Simulation summary

When a (10$\bar{1}$0) slab of hexagonal Y$_{3}$IrNi$_{2}$Al$_{3}$ (P$\bar{6}$2m) (18.1 Å thin film) is calculated with DFT (LDA), the work function φ is 3.26 eV.
When a (1 1 0) slab of cubic Mn$_{2}$FeGe (F$\bar{4}$3m) (6.0 Å thin film) is calculated with DFT-PBEsol (remark: doubtful), the mean nearest-neighbour (NN) spacing is 2.376 Å, the film thickness t from the outermost nuclear positions is 4.324 Å and the minimum nearest-neighbour distance is 2.303 Å.
We ran DFT-PBEsol on palladium substituting for copper (Pd$_{Cu}$) (site 4 of 5) in orthorhombic SrMgCu$_{10}$ (Pmmm) (site fraction 1/40) and found that its density of states within about 0.4 eV of the Fermi energy is 0.349 states/eV per atom.
When a (1 0 0) slab of tetragonal BaZnTiSe$_{4}$ (P4/nbm) (16.3 Å thin film) is calculated with hybrid DFT (HSE06), the ionization potential is 6.41 eV.
When a (11$\bar{2}$0) slab of trigonal CoAg (P3m1) (6.7 Å thin film) is calculated with DFT-PBEsol, the surface formation energy is 1.48 J m⁻².
When NiPS (P21/c) is calculated with HISS, the calculated band gap is 0.00 eV.
We ran DFT (r2SCAN) on monoclinic YNiZn$_{3}$ (P2$_{1}$/m) and found that its density of states within about 0.2 eV of the Fermi energy is 0.596 states/eV per atom.
When antimony substituting for selenium (Sb$_{Se}$) (site 2 of 3) in trigonal TaWSSe$_{3}$ (P$\bar{3}$m1) (site fraction 1/18) is calculated with MS-PBEl (remark: doubtful: it includes the strain energy of another functional's geometry), the ΔE$_{sub}$ is 1.86 eV.
We ran TASK on a (0 1 0) slab of monoclinic Ga$_{5}$AlN$_{3}$Sb$_{3}$ (Cm) (11.1 Å thin film) and found that its calculated min. direct gap is 1.896 eV.
We ran r²SCAN+D3(BJ) on the neutral zinc vacancy (V$_{Zn}$) (14-fold site) in triclinic MgCu$_{2}$Zn$_{10}$ (P$\bar{1}$) (26-atom host supercell) and found that its density of states within about 0.4 eV of the Fermi energy is 0.269 states/eV per atom.
When neutral hydrogen at an interstitial site (H$_{i}$) in orthorhombic BaPd$_{2}$Al$_{5}$ (Immm) (32-atom host supercell) is calculated with SOGGA11, the density of states within about 0.4 eV of the Fermi energy is 0.310 states/eV per atom.
We ran PET-OMAD-S (machine-learned potential) on orthorhombic ordered Cs$_{0.5}$Li$_{0.5}$Br (Immm) and found that its bulk modulus B$_{0}$ is 16 GPa.
We ran MACE-MPA-0 (machine-learned potential) on the (100) surface of PdPb2 (I4/mcm) (10.3 Å film) and found that its surface formation energy is 0.48 J m⁻².
When trigonal Hf$_{8}$Al$_{4}$CN$_{3}$ (P$\bar{3}$m1) is calculated with DFT (r2SCAN), the density of states within about 0.4 eV of the Fermi energy is 0.319 states/eV per atom.
When Sn substituting for Ti (site 1 of 2) in Ti3C2O (C2/m) (1 in 18) is calculated with DFT (r2SCAN), the ΔE$_{sub}$ is 6.21 eV.
When a neutral Ir vacancy (site 1 of 3) in Ta3Ir5 (Cmmm) (32-atom cell) is calculated with BEEF-vdW, the density of states within about 0.4 eV of the Fermi energy is 0.689 states/eV per atom.
When the neutral gallium vacancy (V$_{Ga}$) (next to 2 As and 2 P) in orthorhombic ordered In$_{0.5}$Ga$_{0.5}$P$_{0.75}$As$_{0.25}$ (Amm2) (32-atom host supercell) is calculated with N12-SX (remark: doubtful: a hybrid seldom loses a moment, so this one has probably kept a false state from its start), the calculated largest E$_{g}$ near the Fermi energy is 1.257 eV, the calculated energy gap between occupied and unoccupied states is 0.000 eV, the total spin moment m$_{s}$ of the cell is 0.000 μB and the maximum local spin moment is 0.000 μB.
When a neutral Ni-on-Pd antisite (site 3 of 3) in Pd3NiSi4 (Pm) (32-atom cell) is calculated with hybrid DFT (HSE06), the density of states within about 0.4 eV of the Fermi energy is 0.241 states/eV per atom.
We ran AM05 on orthorhombic ordered Ta$_{2}$NbMo$_{0.5}$W$_{0.5}$Co$_{2}$ (Amm2) and found that its density of states within about 0.4 eV of the Fermi energy is 0.949 states/eV per atom.
We ran DFT-PBEsol on a neutral H interstitial in TaIrCoAl (R3m) (32-atom cell) (remark: doubtful: the moment doesn't fit the electron count, so bands are partly filled on this k-mesh) and found that its total spin moment m$_{s}$ of the cell is 0.778 μB and its maximum local spin moment is 1.282 μB.
We ran HSE06+D3(BJ) on an ultrathin sheet of monoclinic ordered Zr$_{0.5}$Ti$_{0.5}$SSe (P2/m) (1-layer) (remark: doubtful: this k-mesh is coarse for a metal) and found that its electron affinity (EA) is 5.43 eV.
When a film with its surfaces parallel to the (11$\bar{2}$0) planes of Ce$_{2}$In (roughly 8 Å in thickness, outermost Ce sites occupied by La) is calculated with DFT-PBEsol, the work function φ is 3.16 eV.
When a (1 0 0) slab of tetragonal MoCo$_{2}$Pt (I$\bar{4}$m2) (3.7 Å thin film) is calculated with BLYP, the magnetic moment is 0.76 μ_B/atom.
We ran DFT (r2SCAN) on the (100) surface of Pt6Ni5Al (C2/m) (6.5 Å film) (remark: doubtful) and found that its work function φ is 4.98 eV.